Formula; Case; Method; Remark; Phonon frequency (below which 50% of the heat is carried) [THz]; Phonon mean free path (below which 50% of the heat is carried) [nm]
4H-SiC; Ta replacing C (TaC), 4H polytype, Ta displaced from the quasi-cubic C site into a vacancy-interstitial-like configuration, q = +3, defect density 1e20 cm^-3, without phonon-carrier scattering, within the RTA at 300 K; HSE06 (partly with r2SCAN force constants) + T-matrix and Boltzmann transport; "the same calculation in r2SCAN missed its lab check on dopants that give free carriers; the defect's scattering is probably a little low; from a small supercell, whose images affect the defect strongly"; 2.1; 1200